{"compound": "reaction Mo(CH2CHCH2)4(g) + NH3(g) → Mo(s) + 11/3 CH3CHCH2(g) + HCN(g)", "method": "r²SCAN+rVV10//rev-vdW-DF2", "remark": "this method missed its lab check, putting depositions too far uphill", "E_elec(products) − E_elec(reactants) [eV]": 0.36, "reaction free energy at 200 °C with each gas at 1 bar [eV]": -2.53, "reaction free energy at 300 °C with each gas at 1 bar [eV]": -3.08, "reaction free energy at 400 °C with each gas at 1 bar [eV]": -3.63}